Calculated properties

| crystal | symmetry | case | theory | remark | result |
|---|---|---|---|---|---|
| InP | - | complex of a P vacancy and a substitutional Si impurity at the In site, charge 0, atom: P with 1 Si at 2.34 Å and 3 In at 2.57 to 2.59 Å, 2.3 Å from the defect | HSE06 ΔSCF on r²SCAN geometries | such values missed their lab check, which had only other elements; one k-point can split like atoms by about 0.3 eV | E_B(P 2p) − E_B(P 2p, perfect crystal) 0.16 eV |
| zircon-type HfSiO4 | - | complex of a Hf vacancy and a substitutional P impurity at the Si site, charge -3, atom: P with 4 O at 1.50 to 1.58 Å, part of the defect | PBEsol ΔSCF on r²SCAN geometries | such values missed their lab check, which had only other elements | P 2p BE shift referenced to the phosphorus-on-silicon defect with charge +1 -1.67 eV |
| zinc-blende GaP | F-43m | Te on P's site, charge +1, atom: P with 4 Ga at 2.33 to 2.37 Å, 3.9 Å from the defect | HSE06 ΔSCF on r²SCAN geometries | such values missed their lab check, which had only other elements; one k-point can split like atoms by about 0.3 eV | E_B(P 2p) − E_B(P 2p, perfect crystal) 0.34 eV |